Crystal & Symmetry & Case & Method & Calculated band gap [eV] \\
\hline
rhombohedral AgAu & R$\bar{3}$m, No. 166 & (10$\bar{1}$0) surface, 6.8 Å thick film & PBEsol & 0.00 \\